DFT results

formula	system	theory	remark	O K-edge onset energy (σ = 0.25 Mb) [eV]	absorption-weighted mean photon energy ⟨E⟩ at the O K edge from 528 to 548 eV [eV]	position of the 1st of 3 absorption peaks at the O K edge [eV]	hν at the 2nd of 3 O K-edge absorption maxima [eV]	O K-edge absorption peak energy (3rd of 3 peaks) [eV]
amorphous InGaZnO4 (cooled at 270 K/ps)	O atom (neighbours Zn at 2.06 Å (which has 5 O), In at 2.10 Å (6 O), Zn at 2.12 Å (5 O), In at 2.21 Å (6 O)), defect-free, quenched sample 6, 1 eV broadening, energy scale calibrated to ZnO's measured peak	LAK with a full core hole on r²SCAN geometries	such values missed their lab check; a learned potential made the glass	531.08	538.57	532.6	540.1	545.3